trigonal HfZrS₂Se₂ (P3m1, no. 156); HSE06+D3(BJ); calculated widest gap near the Fermi level 1.312 eV; calculated gap between filled and empty levels 1.312 eV
orthorhombic AlBP₂ (Pmn2₁, no. 31); HSE06 hybrid DFT; calculated widest gap near the Fermi level 1.182 eV; calculated gap between filled and empty levels 1.182 eV
tetragonal BaMg₂InGa (I4mm, no. 107), neutral Ba on the Mg site, 25-atom host supercell; MS-PBEl; density of states within about 0.4 eV of the Fermi level 0.517 states/eV per atom
RbAgO2 (C2/c), N substituting for O, 1 in 16; BEEF-vdW; net spin moment of the cell 1 μB; largest spin moment on one atom 0.626 μB
triclinic CdHgSeTe (P1, no. 1), Ga-on-Hg substitution (site 2 of 3), 1-in-9 replacement; GGA-PBEsol; calculated gap between filled and empty levels 0.000 eV
orthorhombic Mg₂Cd₃Se₂Te₃ (Imm2, no. 44); r2SCAN meta-GGA; calculated band gap 1.55 eV
orthorhombic CuHgSI (Pna2₁, no. 33), (100) facet, 10.6 Å thin film; HSE06 hybrid DFT; ionization potential 5.94 eV
Nb2Ga3Al3 (P-4m2), neutral Ga-on-Nb antisite, 32-atom cell, from the pure elements; WC (remark: doubtful: it includes the strain energy of another functional's geometry); formation energy 2.99 eV
monoclinic Hf₂ZrS₂Se₄ (C2/m, no. 12); vdW-DF-C09; calculated smallest direct gap 0.745 eV
rhombohedral Ag₃Cu₂ (R3̄m, no. 166), Pb-on-Ag substitution (next to 12 Ag), 1-in-21 replacement; GGA-PBEsol; density of states within about 0.4 eV of the Fermi level 0.294 states/eV per atom
cubic Nb₃Ga₂C (P4₁32, no. 213); GGA-PBEsol; formation energy -0.50 eV/atom
Hf2Nb2CN3 (P2/m); GGA-PBEsol; volume 11.1 Å³/atom
BiAsSe₃, neutral As on the Se site (next to 3 As and 3 Bi) in a sheet, 45-atom host supercell; GGA-PBEsol (remark: doubtful); work function 5.66 eV
ZrSe₂I₂, Hf-on-Zr substitution in a sheet, 16.7% Hf doping; r2SCAN meta-GGA; electron affinity 4.43 eV
tetragonal Hg₂SiS₄ (I4̄, no. 82), Bi-on-Hg substitution (site 2 of 2), 1-in-10 replacement; DFT-LDA (remark: doubtful: it includes the strain energy of another functional's geometry); substitution energy 1.62 eV
hexagonal ordered InSe₀.₅S₀.₅ (P6₃mc, no. 186), 2D slab, 4 monolayers; MS-B86bl; electron affinity 4.33 eV